DFT (r2SCAN) gives monoclinic Mg3WN4 [C2/m] (biaxially strained by +0.5% in the (001) plane) a hole effective mass (harmonic mean over directions) of 0.806 m_e, an energy relative to the unstrained structure of 0.184 meV/atom and a mean in-plane stress σ_∥ (positive = tensile) of 0.661 GPa.
rev-vdW-DF2 gives CS2 [Cmce] (at 2 GPa) (remark: doubtful) a hole effective mass (harmonic mean over directions) of 0.769 m_e.
rVV10 gives C6H8Cl2N2Pd [P2/c] a hole effective mass (harmonic mean over directions) of 1.136 m_e.
DFT-PBEsol gives orthorhombic Mg3P2O8 [Cmce] (biaxially strained by +2% in the (001) plane) (remark: doubtful) a hole effective mass (harmonic mean over directions) of 2.972 m_e.
rev-vdW-DF2 predicts that trigonal Ti3S5Te [P31m] (in the unit cell of Hf3S5Te) (remark: doubtful: the gap is so narrow that the bands may be inverted) has a hole effective mass (harmonic mean over directions) of 0.727 m_e.
rVV10 predicts that triclinic C8H12N4 [P-1] (-1.2% [001] uniaxial strain) (remark: doubtful) has a hole effective mass (harmonic mean over directions) of 7.320 m_e.
r2SCAN+rVV10 predicts that tetragonal GeSn2Zn3O6 [P4mm] has a hole effective mass (harmonic mean over directions) of 0.868 m_e.
rev-vdW-DF2 predicts that orthorhombic N [Immm] (pressure: 6 GPa) (remark: doubtful) has a hole effective mass (harmonic mean over directions) of 3.034 m_e.
HLE17 predicts that rhombohedral Pb2LaTaO6 [R-3] (remark: doubtful) has a hole effective mass (harmonic mean over directions) of 1.113 m_e.
vdW-DF2 predicts that IrNTe [P21/c] (remark: doubtful) has a hole effective mass (harmonic mean over directions) of 0.728 m_e.
r2SCAN+D4 gives CH4N2Se [P-421m] (+3% biaxial strain in the (001) plane, other dimensions held) (remark: doubtful) a hole effective mass (harmonic mean over directions) of 2.419 m_e.
DFT (r2SCAN) predicts that rhombohedral Ca2NiPdO6 [R-3] (ordered R-3 structure with 100% unlike-atom pairs) has a hole effective mass (harmonic mean over directions) of 4.124 m_e and a ΔE vs. R3 order of 1.829 meV/atom.
DFT-PBEsol gives tetragonal ZrTiGe2O8 [I-4] (biaxially strained by +1.2% in the (001) plane) (remark: doubtful) a hole effective mass (harmonic mean over directions) of 1.011 m_e.
DFT (r2SCAN) predicts that CsLaCdS3 [Cmcm] (remark: doubtful) has a hole effective mass (harmonic mean over directions) of 1.196 m_e.
LMBJ predicts that orthorhombic CaN6 [Fddd] (remark: doubtful) has a hole effective mass (harmonic mean over directions) of 4.000 m_e.
DFT-PBEsol gives orthorhombic MgZnPI [Pmm2] (remark: doubtful) a hole effective mass (harmonic mean over directions) of 0.638 m_e.